Computed values

## matlockite-type barium fluorochloride, 600 K
r2SCAN results
intragranular κ_lat along the a axis (grain size 100 nm): 1.4 W/m·K
single-grain lattice thermal conductivity κl (b axis, 100 nm grain): 1.4 W/m·K
grain-interior phonon thermal conductivity parallel to c at 100 nm grain size: 0.92 W/m·K

## Cu2Mn3O8 [C2/m], at 300 K
r²SCAN+U results
intragranular κ_lat along the a axis (grain size 100 nm): 5.0 W/m·K
single-grain lattice thermal conductivity κl (b axis, 100 nm grain): 10 W/m·K
grain-interior phonon thermal conductivity parallel to c at 100 nm grain size: 8.9 W/m·K

## Cs5Nb2S4Br9 [Immm, No. 71], 300 K
r²SCAN+rVV10 results
intragranular κ_lat along the a axis (grain size 100 nm): 0.53 W/m·K
single-grain lattice thermal conductivity κl (b axis, 100 nm grain): 0.40 W/m·K
grain-interior phonon thermal conductivity parallel to c at 100 nm grain size: 0.39 W/m·K

## cadmium zinc sulfide (CdZn2S3) [Cc, No. 9], 600 K
r2SCAN results
intragranular κ_lat along the a axis (grain size 100 nm): 2.5 W/m·K
single-grain lattice thermal conductivity κl (b axis, 100 nm grain): 2.2 W/m·K
grain-interior phonon thermal conductivity parallel to c at 100 nm grain size: 2.4 W/m·K

## ScSe2 [C2/m], at 600 K
r2SCAN results
intragranular κ_lat along the a axis (grain size 100 nm): 0.91 W/m·K
single-grain lattice thermal conductivity κl (b axis, 100 nm grain): 2.9 W/m·K
grain-interior phonon thermal conductivity parallel to c at 100 nm grain size: 2.7 W/m·K

## BaCo(SeO3)2 [Pnma, No. 62], 300 K
r²SCAN+U results
intragranular κ_lat along the a axis (grain size 100 nm): 1.1 W/m·K
single-grain lattice thermal conductivity κl (b axis, 100 nm grain): 2.0 W/m·K
grain-interior phonon thermal conductivity parallel to c at 100 nm grain size: 1.0 W/m·K

## calcium nickel fluoride (CaNi2F6) [P-31m, No. 162], 300 K
r²SCAN+U results
intragranular κ_lat along the a axis (grain size 100 nm): 6.4 W/m·K
single-grain lattice thermal conductivity κl (b axis, 100 nm grain): 6.4 W/m·K
grain-interior phonon thermal conductivity parallel to c at 100 nm grain size: 4.1 W/m·K

## Sr4Te3Se [P2/c, No. 13], 600 K
r²SCAN+rVV10 results
intragranular κ_lat along the a axis (grain size 100 nm): 2.1 W/m·K
single-grain lattice thermal conductivity κl (b axis, 100 nm grain): 2.0 W/m·K
grain-interior phonon thermal conductivity parallel to c at 100 nm grain size: 2.1 W/m·K

## YRhTeO6 [P-31c, No. 163], 600 K
r2SCAN results
intragranular κ_lat along the a axis (grain size 100 nm): 5.4 W/m·K
single-grain lattice thermal conductivity κl (b axis, 100 nm grain): 5.4 W/m·K
grain-interior phonon thermal conductivity parallel to c at 100 nm grain size: 3.5 W/m·K

## lead aluminate [Ama2, No. 40], 600 K
r2SCAN results
intragranular κ_lat along the a axis (grain size 100 nm): 1.4 W/m·K
single-grain lattice thermal conductivity κl (b axis, 100 nm grain): 1.8 W/m·K
grain-interior phonon thermal conductivity parallel to c at 100 nm grain size: 1.2 W/m·K

## MgSiS3 [P21/m, No. 11], 300 K
r²SCAN+rVV10 results
intragranular κ_lat along the a axis (grain size 100 nm): 3.0 W/m·K
single-grain lattice thermal conductivity κl (b axis, 100 nm grain): 8.8 W/m·K
grain-interior phonon thermal conductivity parallel to c at 100 nm grain size: 0.71 W/m·K

## TlBS2 [R-3m, No. 166], 300 K
r2SCAN results
intragranular κ_lat along the a axis (grain size 100 nm): 1.1 W/m·K
single-grain lattice thermal conductivity κl (b axis, 100 nm grain): 1.1 W/m·K
grain-interior phonon thermal conductivity parallel to c at 100 nm grain size: 0.27 W/m·K